Computed values

1. polar orthorhombic (Pca21) ZrO2 with Ni on 6.25% of the cation sites and compensating vacancies on 3.12% of the O sites, stress-free, one quasi-random Zr30Ni2O62 cell: r2SCAN+rVV10 effective coordination number of Ni 5.0, average bond length of Ni 2.055 Å, effective coordination number of Zr 6.5, average bond length of Zr 2.138 Å, effective coordination number of O 3.4, average bond length of O 2.134 Å
2. Pbcn-phase HfO2 with Ni substituting 6.25% of the cations, compensated by O vacancies at 3.12% of O sites, σ = 0, single SQS configuration, Hf30Ni2O62: r2SCAN+rVV10 effective coordination number of Ni 4.9, average bond length of Ni 2.022 Å, effective coordination number of Hf 5.7, average bond length of Hf 2.075 Å, effective coordination number of O 2.9, average bond length of O 2.074 Å
3. Ni-substituted m-phase Hf0.5Zr0.5O2 (P21/c) with a Ni cation fraction of 6.25% and a compensating O-vacancy fraction of 3.12%, σ = 0, single SQS configuration, Hf15Zr15Ni2O62: r2SCAN+rVV10 effective coordination number of Ni 5.3, average bond length of Ni 2.051 Å, effective coordination number of Hf 6.6, average bond length of Hf 2.123 Å, effective coordination number of Zr 6.5, average bond length of Zr 2.129 Å